| Formula | Space group | System | Method | Remark | Result |
|---|---|---|---|---|---|
| Ba1 Ir2 Ni3 O12 | P-3 | - | r2SCAN | - | net magnetization 0.00 μB/atom |
| As8 O21 | C2 | treated as non-magnetic | r2SCAN | - | formation enthalpy -1.08 eV/atom |
| Zn2AuInO4 | P-6m2 | - | HSE06 | - | theoretical band-gap energy 0.88 eV |
| Ba2 C3 Ca1 Y2 | P-1 | - | r2SCAN | - | theoretical band-gap energy 0.00 eV |
| Al2 O5 W1 | P-1 | - | HSE06 | - | formation enthalpy -2.64 eV/atom |
| LiBO2 | Pna21 | - | r2SCAN | - | bulk modulus 169 GPa |
| monoclinic GeO2 | P2_1/c | (101) slab | r2SCAN | - | surface energy 1.38 J/m^2 |
| C2 Nb1 Se2 V2 | P-3m1 | (0001) slab | r2SCAN | - | electron work function 5.19 eV |
| La2 O12 Sm3 Th3 | R3m | - | r2SCAN0 | 4f moments left out; the magnetic order is undecided | largest atom-resolved magnetic moment 0.26 Bohr magnetons; saturation magnetic polarisation J_s 0.04 T; energy gain of the FM state over the most stable alternative spin configuration 0.0 meV per magnetic atom |
| Bi1 Cu5 Y2 | R-3m | - | r2SCAN | - | formation enthalpy -0.36 eV/atom |
| Be1 Si3 Y2 | P6/mmm | - | r2SCAN | - | formation enthalpy -0.71 eV/atom |
| CNF5 | P1 | - | r2SCAN+D4 | - | density 2.25 g/cm^3; ΔE vs. competing phases 372 meV atom⁻¹ |